Computed values

alpha-GaN, As–Mn defect pair (As_N–Mn_Ga), charge +1, spin 3/2, about Cs symmetry, nucleus: Ga with 4 N at 1.92 to 1.98 Å, 2.88 Å from the atom with the most spin by DD-PBE0 on HSE06 geometries (remark: the isotropic part lacks core polarization) -> isotropic hf interaction constant a of ⁶⁹Ga 17.7 MHz, axial hyperfine coupling constant b of ⁶⁹Ga (with A∥ = a + 2b) 1.03 MHz